Compound	Space group	System	Method	Formation energy from the elements [eV/atom]
monoclinic SnPtSSe3	Cm, No. 8	2D form, 1L	rev-vdW-DF2	-0.32
monoclinic GdLuNi4Al10	C2/m, No. 12	-	SevenNet-l3i5 (machine-learned potential)	-0.60